Simulation summary

r2SCAN+rVV10 run on Fm-3m Pt(111) on I41/a NbO2(101) finished: shortest nearest-neighbour distance across the interface = 2.06 Å, interface dipole potential = 2.28 eV
r2SCAN meta-GGA run on a-Al2O3–crystalline hafnium nitride interface (remark: a learned potential made the glass; this method failed its lab check) finished: EWF = 5.396 eV
r2SCAN+rVV10 with HSE06 band edges run on rhombohedral Ti5Al2C3(0001) contact on orthorhombic ScAlN2(010) [wurtzite (10-10)] (remark: this method failed a lab check: a barrier's change between two metals on one substrate) finished: Schottky barrier Φn = 1.49 eV, Schottky barrier Φp = 2.72 eV
r2SCAN meta-GGA run on scandium monosilicide in contact with silicon(110), with interfacial S finished: interface energy E_int = 0.43 J/m²
r2SCAN with hybrid band edges run on amorphous Si0.7Al0.3O1.59N0.18 on 4H-SiC (remark: a learned potential made the glass; this method failed a lab check: barrier for electrons) finished: electron tunneling barrier = 2.504 eV
r2SCAN with HSE06's opening run on amorphous SiO2/largely crystalline HfO2 with an oxide layer whose cations are 75% Ba and 25% Ta (remark: a learned potential made the glass) finished: calculated band gap Eg of the slab = 4.789 eV
HSE06 + spin-orbit coupling run on In0.1875Al0.375Ga0.4375As/GaSb0.125As0.875 heterojunction on a (110) In0.1875Al0.8125As substrate finished: ΔEc (GaSb0.125As0.875 relative to In0.1875Al0.375Ga0.4375As) = -0.258 eV, ΔEv (In0.1875Al0.375Ga0.4375As relative to GaSb0.125As0.875) = -0.364 eV, calculated band gap of In0.1875Al0.375Ga0.4375As = 1.519 eV, calculated band gap of GaSb0.125As0.875 = 0.897 eV
HSE06 hybrid DFT run on tetragonal silver gallium selenide (101)/tetragonal cadmium silicon arsenide (101) interface, fit 2 (remark: this method missed its lab check) finished: ΔEv (AgGaSe2 relative to CdSiAs2) = -0.86 eV, ΔEc (AgGaSe2 relative to CdSiAs2) = -0.93 eV
r2SCAN meta-GGA run on VW on amorphous ZrO2 (remark: a learned potential made the glass; this method failed a lab check: effective work function on HfO₂) finished: EWF = 3.900 eV
r2SCAN+rVV10 run on rutile-type tin dioxide (110)/palladium(001) interface finished: separation between the metal and substrate slabs = 1.53 Å
r2SCAN meta-GGA run on Ge in place of Ga at the interface of NiAl(001) on GaAs(001), 1.56×10¹⁴ per cm² (remark: an idealized interface; this method failed its lab check on Si and Ge) finished: relative energy (Ga site in bulk-like GaAs vs. main interface site) = 0.66 eV, energy change on moving the dopant from the main interface site to the Ga site in the sixth atomic layer on the GaAs side = 0.49 eV, energy difference ΔE when replacing Ga in the fourth GaAs atomic layer, measured from the main interface site = 0.31 eV, E(Ga site, 2nd GaAs atomic layer) − E(main interface site) = 0.00 eV
r2SCAN+rVV10 with HSE06 band edges run on monolayer GeSe on RuO2(110) (remark: the sheet didn't stay whole; this method failed a lab check: a barrier's change between two contacts, against spectra) finished: Schottky barrier Φn = 1.109 eV, Schottky barrier Φp = 0.761 eV